First-principles data

ωB97M-V/SMD//B3LYP-D4 gives the aqueous cleavage of the Si-Si bond of Si(SiH3)2(OH)-SiH3 (a cluster model of silicon) by OH⁻ (3 further explicit waters, etchant at 1 mol/L, associative path) (remark: this method missed its lab check) a ΔG(separated reactants → reactant complex) at 25 °C of -15.3 kJ/mol, a relative Gibbs energy of TS1 (Si-O bond forming and H transfer, 25 °C, separated reactants taken as zero) of 33.7 kJ/mol, a free energy of intermediate 1 (adduct) at 25 °C with respect to the separated reactants of 9.5 kJ/mol, a Gibbs free energy ΔG at 25 °C of the second transition state, in which the Si–Si bond breaks, referenced to infinitely separated reactants of 24.7 kJ/mol, a free energy of intermediate 2, with the bond cleaved and a new group on the centre, relative to the isolated reactants at 25 °C of 2.1 kJ/mol and a Gibbs free energy of TS3 (H transfer) relative to the separated reactants at 25 °C of 3.6 kJ/mol. ωB97M-V/SMD//B3LYP-D4 gives the aqueous-phase reaction of H2O with the hydrogen-terminated Si10 cage that cleaves the Si(OH)F-Si bond at an edge site representing the (100) surface (direct reaction in pure water with 3 more waters included explicitly, no intermediate adduct) (remark: this method missed its lab check) a ΔG(separated reactants → reactant complex) at 25 °C of 8.0 kJ/mol, a Gibbs energy of the first transition state relative to the separated reactants (Si-O forms, Si-Si breaks and 2 H transfers, 25 °C) of 73.6 kJ/mol, a ΔG(separated reactants → intermediate) at 25 °C, with the bond cleaved and a new substituent on the central atom of 50.9 kJ/mol, a ΔG(separated reactants → TS2) at 25 °C with 2 H transfers in TS2 of 54.6 kJ/mol and a relative free energy of the product complex (PC) at 25 °C, with the sum of the isolated reactants set to zero of -85.0 kJ/mol. ωB97M-V/C-PCM//B3LYP-D4 gives hydrolytic scission, facilitated by aqueous H₃PO₄, of the silicon–nitrogen bond in SiH₂(NH₂)-NHSiH₃ (a cluster representing hydrogen-rich nitride or polysilazane) (with 3 extra explicit water molecules and 1 M etchant, via an associative route) (remark: this method missed its lab check) a ΔG(separated reactants → reactant complex) at 25 °C of 12.0 kJ/mol, a Gibbs free energy of the first transition state (Si-O bond formation) relative to the separated reactants at 25 °C of 17.2 kJ/mol, a free energy of intermediate 1 (adduct) at 25 °C with respect to the separated reactants of -18.9 kJ/mol, a ΔG(separated reactants → TS2) at 25 °C with 2 H transfers in TS2 of 16.4 kJ/mol, a G(INT2, adduct) − G(separated reactants) at 25 °C of -29.8 kJ/mol and a ΔG(TS3, Si–O formation) vs. separated reactants at 25 °C of -1.8 kJ/mol. PBE0-D3(BJ)/SMD//B3LYP-D4 gives the aqueous cleavage of the Zr-N bond of Zr(OH)3-NHZr(OH)3 (a cluster model of the oxidised surface of a nitride of Zr) by OH⁻ (3 further explicit waters, etchant at 1 mol/L, hydrolysis) (remark: this method missed its lab check; includes the metal's uptake of water; the metal may hold too few waters; forms with a further bridge, which can be much lower, were left out) a ΔG(separated reactants → reactant complex) at 25 °C of -132.6 kJ/mol and a relative free energy of the product complex (PC) at 25 °C, with the sum of the isolated reactants set to zero of -167.4 kJ/mol. r2SCAN-D4/SMD//B3LYP-D4 predicts that aqueous Si–N cleavage of the SiF₃-NHSiH₃ cluster model of SiN_x with water as the reactant and HF as the promoter (with 3 extra explicit water molecules and 1 M etchant, via an associative route) (remark: this method missed its lab check) has a ΔG(separated reactants → reactant complex) at 25 °C of 26.9 kJ/mol, a free energy of intermediate 1 (adduct) at 25 °C with respect to the separated reactants of 15.3 kJ/mol, a ΔG(separated reactants → TS2) at 25 °C with 4 H transfers in TS2 of 10.7 kJ/mol, a G(INT2, adduct) − G(separated reactants) at 25 °C of -13.4 kJ/mol and a relative free energy of the product complex (PC) at 25 °C, with the sum of the isolated reactants set to zero of -44.3 kJ/mol. ωB97M-V/C-PCM//B3LYP-D4 gives the aqueous oxidation of the Si-Si bond of SiH2(SiH3)-SiH3 (a cluster model of silicon) by Cl2 (3 further explicit waters, etchant at 1 mol/L, one-step oxidation) (remark: this method missed its lab check) a ΔG(separated reactants → reactant complex) at 25 °C of 33.1 kJ/mol, a Gibbs energy of the transition state relative to the separated reactants (Si-O forms, Si-Cl forms, Si-Si breaks, Cl-Cl breaks and 2 H transfers, 25 °C) of 106.2 kJ/mol and a relative free energy of the product complex (PC) at 25 °C, with the sum of the isolated reactants set to zero of -344.6 kJ/mol. PBE0-D3(BJ)/SMD//B3LYP-D4 predicts that dimer opening by HF₂⁻ in water at the Si-Si bond of SiH-Si (silicon cluster model: Si9 cage from Si(100), H-terminated) (with 3 extra explicit water molecules and 1 M etchant, via an associative route) (remark: this method missed its lab check) has a ΔG(separated reactants → reactant complex) at 25 °C of 29.7 kJ/mol, a Gibbs free energy of the first transition state (Si-F bond formation) relative to the separated reactants at 25 °C of 78.3 kJ/mol, a free energy of intermediate 1 (adduct) at 25 °C with respect to the separated reactants of 66.7 kJ/mol, a free energy of intermediate 2, with the bond cleaved and a new group on the centre, relative to the isolated reactants at 25 °C of 78.1 kJ/mol, a Gibbs free energy of TS3 (H transfer) relative to the separated reactants at 25 °C of 83.6 kJ/mol and a relative free energy of the product complex (PC) at 25 °C, with the sum of the isolated reactants set to zero of -23.3 kJ/mol. ωB97M-V/SMD//B3LYP-D4 predicts that rupture of the silicon–oxygen bond of the low-k organosilicate model compound Si(CH₃)(OH)₂-OSiH₃ by the NH₂O⁻ anion in an aqueous medium (with 3 extra explicit water molecules and 1 M etchant, via an associative route) (remark: this method missed its lab check) has a ΔG(separated reactants → reactant complex) at 25 °C of -25.0 kJ/mol, a Gibbs free energy of the first transition state (Si-O bond formation) relative to the separated reactants at 25 °C of 22.8 kJ/mol, a G(adduct intermediate) − G(separated reactants) at 25 °C of 10.0 kJ/mol, a ΔG of TS2 vs. separated reactants (Si–O cleavage, 25 °C) of 31.0 kJ/mol and a relative free energy of the product complex (PC) at 25 °C, with the sum of the isolated reactants set to zero of -8.3 kJ/mol. ωB97M-V/SMD//B3LYP-D4 predicts that the aqueous cleavage of the Ti-N bond of Ti(OH)3-NHTi(OH)3 (a cluster model of the oxidised surface of a nitride of Ti) by HF2⁻ with NH4⁺ (3 more waters included explicitly, 1 mol dm⁻³ etchant with its components already associated, metal first takes up the new ligand) (remark: this method missed its lab check; includes the metal's uptake of water; the metal may hold too few waters; forms with a further bridge, which can be much lower, were left out) has a ΔG(separated reactants → reactant complex) at 25 °C of -5.1 kJ/mol, a relative Gibbs energy of TS1 (Ti-F bond forming and H transfer, 25 °C, separated reactants taken as zero) of 3.7 kJ/mol, a ΔG of the first intermediate (bond unbroken, new non-aqua ligand on the metal) vs. separated reactants at 25 °C of -58.4 kJ/mol, a Gibbs free energy change ΔG on going from the separated reactants to the second TS (Ti–F bond formation) at 25 °C of -30.1 kJ/mol, a ΔG of the second intermediate vs. separated reactants (bond intact, new ligand other than H2O on the metal, 25 °C) of -79.3 kJ/mol and a free energy of the third transition state (Ti-N bond breaking) with respect to the isolated reactants at 25 °C of -50.9 kJ/mol. ωB97M-V/SMD//B3LYP-D4 predicts that the aqueous cleavage of the Ga-O bond of Ga(OH)2(H2O)-OSn(OH)3 (a cluster model of an oxide of In, Ga, Zn or Sn, such as IGZO or ITO) by acid hydrolysis with H3O⁺ (with 3 extra water molecules treated explicitly, 1 mol L⁻¹ etchant, via hydrolysis) (remark: this method missed its lab check; includes the metal's uptake of water; the metal may hold too few waters; forms with a further bridge, which can be much lower, were left out) has a ΔG(separated reactants → reactant complex) at 25 °C of -68.3 kJ/mol, a G(TS) − ΣG(isolated reactants) for Ga–O bond cleavage at 25 °C of -14.5 kJ/mol and a relative free energy of the product complex (PC) at 25 °C, with the sum of the isolated reactants set to zero of -37.1 kJ/mol. r2SCAN-D4/SMD//B3LYP-D4 predicts that Ge–Si bond oxidation in Ge(SiH₃)₂F-SiH₃ (SiGe model cluster) by aqueous HO₂⁻ (3 extra explicit H2O, [etchant] = 1 M, multistep oxidation pathway) (remark: this method missed its lab check) has a ΔG(separated reactants → reactant complex) at 25 °C of 9.6 kJ/mol, a free energy of INT1 (bond still intact) relative to isolated reactants at 25 °C of -10.1 kJ/mol, a ΔG of TS2 vs. separated reactants (Ge–Si cleavage, 25 °C) of -0.2 kJ/mol, a Gibbs free energy of the second intermediate (bond cleaved, nothing in its place) relative to the separated reactants at 25 °C of -11.7 kJ/mol, a Gibbs energy of the third transition state relative to the separated reactants (Ge-O forms and O-O breaks, 25 °C) of -6.8 kJ/mol and a relative free energy of the product complex (PC) at 25 °C, with the sum of the isolated reactants set to zero of -449.5 kJ/mol. ωB97M-V/C-PCM//B3LYP-D4 predicts that the aqueous cleavage of the Si-N bond of Si(CH3)(NH2)2-NHSiH3 (a cluster model of SiCN) by water (3 further explicit waters, in pure water, associative path) (remark: this method missed its lab check) has a ΔG(separated reactants → reactant complex) at 25 °C of 19.0 kJ/mol, a Gibbs free energy of the first transition state (Si-O bond formation) relative to the separated reactants at 25 °C of 81.4 kJ/mol, a free energy of intermediate 1 (adduct) at 25 °C with respect to the separated reactants of 3.8 kJ/mol, a Gibbs energy ΔG of transition state 2 (transfer of hydrogen) relative to the infinitely separated reactants at 25 °C of 58.4 kJ/mol, a G(INT2, adduct) − G(separated reactants) at 25 °C of 37.6 kJ/mol and a Gibbs free energy of the third intermediate (adduct) relative to the separated reactants at 25 °C of 33.8 kJ/mol. ωB97M-V/SMD//B3LYP-D4 gives the aqueous cleavage of the Si-O bond of Si(SiH3)3-OH (a cluster model of silicon) by F⁻ (with 3 extra explicit water molecules and 1 M etchant, via an associative route) (remark: this method missed its lab check) a ΔG(separated reactants → reactant complex) at 25 °C of 19.8 kJ/mol, a Gibbs free energy of the first transition state (Si-F bond formation) relative to the separated reactants at 25 °C of 44.1 kJ/mol, a G(adduct intermediate) − G(separated reactants) at 25 °C of 38.3 kJ/mol, a G_rel of the second TS (Si–O bond rupture with 2 H transfers, 25 °C, isolated reactants = 0) of 79.6 kJ/mol and a relative free energy of the product complex (PC) at 25 °C, with the sum of the isolated reactants set to zero of 39.2 kJ/mol. PBE0-D3(BJ)/SMD//B3LYP-D4 predicts that the aqueous cleavage of the Zr-N bond of Zr(OH)3-NHZr(OH)3 (a cluster model of the oxidised surface of a nitride of Zr) by HF with H3O⁺ (3 further explicit waters, etchant at 1 mol/L, its parts already together, a path on which the metal first binds the new group) (remark: this method missed its lab check; includes the metal's uptake of water; the metal may hold too few waters; forms with a further bridge, which can be much lower, were left out) has a ΔG(separated reactants → reactant complex) at 25 °C of -156.6 kJ/mol, a Gibbs free energy of the first transition state (Zr-F bond formation) relative to the separated reactants at 25 °C of -136.7 kJ/mol, an intermediate free energy referenced to the free reactants (bond not yet broken, entering group other than water bonded to the metal, 25 °C) of -199.3 kJ/mol and a relative free energy of the product complex (PC) at 25 °C, with the sum of the isolated reactants set to zero of -255.6 kJ/mol. ωB97M-V/SMD//B3LYP-D4 predicts that the aqueous cleavage of the Si-N bond of SiCl(OH)2-NHSiH3 (a cluster model of nitride with leftover Cl) by OH⁻ (with 3 extra explicit water molecules and 1 M etchant, via an associative route) (remark: this method missed its lab check) has a ΔG(separated reactants → reactant complex) at 25 °C of -21.4 kJ/mol, a relative Gibbs energy of TS1 (Si-O bond forming and H transfer, 25 °C, separated reactants taken as zero) of 36.2 kJ/mol, a G(adduct intermediate) − G(separated reactants) at 25 °C of -30.9 kJ/mol, a G_rel of the second TS (Si–N bond rupture with 2 H transfers, 25 °C, isolated reactants = 0) of 45.4 kJ/mol and a relative free energy of the product complex (PC) at 25 °C, with the sum of the isolated reactants set to zero of -49.6 kJ/mol. ωB97M-V/SMD//B3LYP-D4 gives the reaction of aqueous HF plus H₃O⁺ that breaks the Ge–N bond in a Ge(OH)₃-NHGe(OH)₃ cluster representing the oxidized surface of germanium nitride (microsolvated by 3 additional H2O, c(preassociated etchant) = 1 mol/L, associative path) (remark: this method missed its lab check) a ΔG(separated reactants → reactant complex) at 25 °C of 10.2 kJ/mol, a Gibbs free energy of the first transition state (Ge-F bond formation) relative to the separated reactants at 25 °C of 12.6 kJ/mol, a G(adduct intermediate) − G(separated reactants) at 25 °C of -32.3 kJ/mol, a ΔG of TS2 vs. separated reactants (Ge–N cleavage, 25 °C) of 0.9 kJ/mol and a relative free energy of the product complex (PC) at 25 °C, with the sum of the isolated reactants set to zero of -45.2 kJ/mol. ωB97M-V/C-PCM//B3LYP-D4 predicts that the aqueous cleavage of the W-O bond of WO2(OH)-OWO2OH (a cluster model of WO3) by HF with H3O⁺ (3 further explicit waters, etchant at 1 mol/L, its parts already together, a path on which the metal first binds the new group) (remark: this method missed its lab check; includes the metal's uptake of water; the metal may hold too few waters; forms with a further bridge, which can be much lower, were left out) has a ΔG(separated reactants → reactant complex) at 25 °C of 29.4 kJ/mol, a relative Gibbs energy of TS1 (W-F bond forming and H transfer, 25 °C, separated reactants taken as zero) of 27.7 kJ/mol, a ΔG of the first intermediate (bond unbroken, new non-aqua ligand on the metal) vs. separated reactants at 25 °C of -83.9 kJ/mol, a Gibbs energy ΔG of transition state 2 (transfer of hydrogen) relative to the infinitely separated reactants at 25 °C of -52.6 kJ/mol, a ΔG of the second intermediate vs. separated reactants (bond intact, new ligand other than H2O on the metal, 25 °C) of -69.8 kJ/mol and a free energy of the third transition state (W-O bond breaking) with respect to the isolated reactants at 25 °C of -28.8 kJ/mol. ωB97M-V/C-PCM//B3LYP-D4 predicts that OH⁻-mediated Si–N bond breaking in the Si(NH₂)(OH)₂-N(SiH₃)₂ cluster model of silicon nitride in water (with 3 extra explicit water molecules and 1 M etchant, via an associative route) (remark: this method missed its lab check) has a ΔG(separated reactants → reactant complex) at 25 °C of -5.7 kJ/mol, a relative Gibbs energy of TS1 (Si-O bond forming and H transfer, 25 °C, separated reactants taken as zero) of 40.6 kJ/mol, a free energy of intermediate 1 (adduct) at 25 °C with respect to the separated reactants of 15.0 kJ/mol, a Gibbs energy ΔG of transition state 2 (transfer of hydrogen) relative to the infinitely separated reactants at 25 °C of 32.5 kJ/mol, a G(INT2, adduct) − G(separated reactants) at 25 °C of 21.9 kJ/mol and a Gibbs free energy of the third intermediate (adduct) relative to the separated reactants at 25 °C of 0.2 kJ/mol. ωB97M-V/SMD//B3LYP-D4 predicts that the aqueous-phase oxidation of Si(SiH₃)₂(OH)-SiH₃ (a model cluster for silicon) by HO₂⁻ at the Si-Si bond (6 extra explicit H2O, [etchant] = 1 M, multistep oxidation pathway) (remark: this method missed its lab check) has a ΔG(separated reactants → reactant complex) at 25 °C of -10.7 kJ/mol, a Gibbs free energy of the first transition state (Si-O bond formation) relative to the separated reactants at 25 °C of 22.5 kJ/mol, a G(adduct intermediate) − G(separated reactants) at 25 °C of 3.4 kJ/mol, a G_rel of TS2 (Si–O formation + Si–Si scission + O–O scission + H transfer, 25 °C, zero at isolated reactants) of 15.5 kJ/mol and a relative free energy of the product complex (PC) at 25 °C, with the sum of the isolated reactants set to zero of -527.7 kJ/mol. PBE0-D3(BJ)/SMD//B3LYP-D4 gives the aqueous oxidation of the In-As bond of In(OH)2(H2O)-AsH2 (a cluster model of InAs) by Br2 (3 further explicit waters, etchant at 1 mol/L, multistep oxidation) (remark: this method missed its lab check; includes the metal's uptake of water; the metal may hold too few waters) a ΔG(separated reactants → reactant complex) at 25 °C of 1.3 kJ/mol, a Gibbs energy of the intermediate relative to the separated reactants (with the bond whole and no new group other than water on the metal after the oxidant has split, 25 °C) of -160.8 kJ/mol and a relative free energy of the product complex (PC) at 25 °C, with the sum of the isolated reactants set to zero of -242.8 kJ/mol. ωB97M-V/C-PCM//B3LYP-D4 predicts that the hydrolysis of the B–F bond in [B(OH)₂F–F]⁻ by H2O in aqueous solution (3 further explicit waters, in pure water, dissociative path) (remark: this method missed its lab check) has a ΔG(separated reactants → reactant complex) at 25 °C of 6.1 kJ/mol, a Gibbs energy of the first transition state relative to the separated reactants (B-F breaks, 25 °C) of 52.5 kJ/mol, a ΔG(intermediate) vs. separated reactants (bond broken, site left vacant, 25 °C) of 22.4 kJ/mol, a Gibbs free energy change ΔG on going from the separated reactants to the second TS (B–O bond formation) at 25 °C of 52.7 kJ/mol and a relative free energy of the product complex (PC) at 25 °C, with the sum of the isolated reactants set to zero of 29.0 kJ/mol. PBE0-D3(BJ)/SMD//B3LYP-D4 predicts that the aqueous-phase scission of the Si-C linkage by HF in the Si(OSiH₃)₂(OH)-CH₃ cluster representing a low-κ SiCOH dielectric (with 3 extra explicit water molecules and 1 M etchant, via an associative route) (remark: this method missed its lab check) has a ΔG(separated reactants → reactant complex) at 25 °C of 21.9 kJ/mol, a relative Gibbs free energy of TS1 (Si-F bond forming and 2 H transfers, 25 °C, separated reactants set to zero) of 70.2 kJ/mol, a G(adduct intermediate) − G(separated reactants) at 25 °C of 63.8 kJ/mol, a ΔG‡(TS2) with respect to the separated reactants for Si–C scission with H transfer at 25 °C of 169.5 kJ/mol and a relative free energy of the product complex (PC) at 25 °C, with the sum of the isolated reactants set to zero of -76.1 kJ/mol. PBE0-D3(BJ)/SMD//B3LYP-D4 gives the aqueous cleavage of the Zn-O bond of Zn(OH)(H2O)2-OGa(OH)2(H2O) (a cluster model of an oxide of In, Ga, Zn or Sn, such as IGZO or ITO) by HF with H3O⁺ (3 more waters included explicitly, 1 mol dm⁻³ etchant with its components already associated, metal first takes up the new ligand) (remark: this method missed its lab check; includes the metal's uptake of water; the metal may hold too few waters; forms with a further bridge, which can be much lower, were left out) a ΔG(separated reactants → reactant complex) at 25 °C of -67.4 kJ/mol, a Gibbs free energy of the first transition state (Zn-F bond formation) relative to the separated reactants at 25 °C of -44.5 kJ/mol, an intermediate free energy referenced to the free reactants (bond not yet broken, entering group other than water bonded to the metal, 25 °C) of -65.3 kJ/mol, a ΔG of TS2 vs. separated reactants (Zn–O cleavage, 25 °C) of -49.9 kJ/mol and a relative free energy of the product complex (PC) at 25 °C, with the sum of the isolated reactants set to zero of -63.3 kJ/mol. ωB97M-V/SMD//B3LYP-D4 predicts that the aqueous cleavage of the Si-Si bond of Si(OH)3-SiH3 (a cluster model of silicon) by water (1 further explicit water, in pure water, associative path) (remark: this method missed its lab check) has a ΔG(separated reactants → reactant complex) at 25 °C of 12.4 kJ/mol, a free energy of intermediate 1 (adduct) at 25 °C with respect to the separated reactants of 65.9 kJ/mol, a free energy of the second transition state (Si–Si bond breaking with hydrogen transfer) with respect to the isolated reactants at 25 °C of 112.5 kJ/mol, a free energy of intermediate 2, with the bond cleaved and a new group on the centre, relative to the isolated reactants at 25 °C of 99.3 kJ/mol, a free energy at 25 °C of the third activated complex (2 hydrogen transfers) with the separated reactants taken as zero of 106.7 kJ/mol and a relative free energy of the product complex (PC) at 25 °C, with the sum of the isolated reactants set to zero of -99.2 kJ/mol.